{"formula": "HfO2/Si(001) stack", "case": "added P atom (bonded to 3 Si at 2.29 to 2.35 Å; 0.5 Å into the Si from the interface) at a Si dangling bond (backed by three Si) with P in place of the Si (charge 0; 0.5 Å into the Si from the interface) in a stack", "xc": "hybrid DFT (HSE06)", "remark": "one small model of the interface", "ground-state intrinsic atomic orbital (IAO) charge on the phosphorus atom [e]": -0.29}